First-principles data

Q: What does HSE06 give for a substitutional beryllium impurity at the silicon site (Be_Si) in Hf5Si3 (space group P63/mcm) (1 out of 12)?
A: The substitution energy is 1.8 eV.

Q: What does PBEsol give for a substitutional aluminum impurity at the indium site (Al_In) (next to 1 N) in In4NPAs2 (space group Pmm2) (1 out of 16)?
A: The substitution energy is -1.0 eV.